r²SCAN+rVV10 gives Rb₃SrCd₂Cl₉ (space group P3̄m1, trigonal) an electron density of states mass of 0.39 m_e, an effective density of conduction states at 300 K of 6.2e+18 per cm³, a distance to the next conduction band of 1.85 eV, a hole mass of 1.2 m_e, a hole density of states mass of 5.8 m_e and an effective density of valence states at 300 K of 3.5e+20 per cm³.
r²SCAN+U predicts that CrO(PO₄) (space group Pnma, orthorhombic) has an electron density of states mass of 8.8 m_e, an effective density of conduction states at 300 K of 6.6e+20 per cm³, a distance to the next conduction band of its spin of 0.00 eV, a hole mass of 4.0 m_e, a hole density of states mass of 5.4 m_e and an effective density of valence states at 300 K of 3.1e+20 per cm³.
r²SCAN+U predicts that ZrV₃O₉ (space group Cc, monoclinic) has an electron density of states mass of 0.78 m_e, an effective density of conduction states at 300 K of 1.7e+19 per cm³, a distance to the next conduction band of its spin of 0.43 eV, a distance to the conduction bottom of the other spin of 0.29 eV, a hole mass of 8.0 m_e and a hole density of states mass of 5.6 m_e.
r²SCAN gives RbMgSn (space group C2/m, monoclinic) an electron density of states mass of 1.2 m_e, an effective density of conduction states at 300 K of 3.5e+19 per cm³, a distance to the next conduction band of 1.66 eV, a hole mass of 0.60 m_e, a hole density of states mass of 1.5 m_e and an effective density of valence states at 300 K of 4.5e+19 per cm³.
r²SCAN+U predicts that VOF₂ (vanadium oxydifluoride) (space group P2, monoclinic) has an electron density of states mass of 8.9 m_e, an effective density of conduction states at 300 K of 6.6e+20 per cm³, a distance to the next conduction band of its spin of 0.02 eV, a hole density of states mass of 24 m_e, an effective density of valence states at 300 K of 2.9e+21 per cm³ and a distance to the next valence band of its spin of 0.01 eV.
r²SCAN gives Na₃VO₃Se (space group R3c, rhombohedral) an electron density of states mass of 11 m_e, an effective density of conduction states at 300 K of 9.4e+20 per cm³, a distance to the next conduction band of 0.00 eV, a hole mass of 5.3 m_e, a hole density of states mass of 17 m_e and an effective density of valence states at 300 K of 1.7e+21 per cm³.
r²SCAN gives LaTa₃O₉ (space group Pnma, orthorhombic) an electron density of states mass of 5.8 m_e, an effective density of conduction states at 300 K of 3.5e+20 per cm³, a distance to the next conduction band of 0.00 eV, a hole mass of 2.5 m_e, a hole density of states mass of 2.4 m_e and an effective density of valence states at 300 K of 9.2e+19 per cm³.
r²SCAN predicts that MgPdTeO6 (space group P-31c) has an electron density of states mass of 8.4 m_e, an effective density of conduction states at 300 K of 6.1e+20 per cm³, a distance to the next conduction band of 0.03 eV, a hole mass of 3.4 m_e, a hole density of states mass of 12 m_e and an effective density of valence states at 300 K of 1.1e+21 per cm³.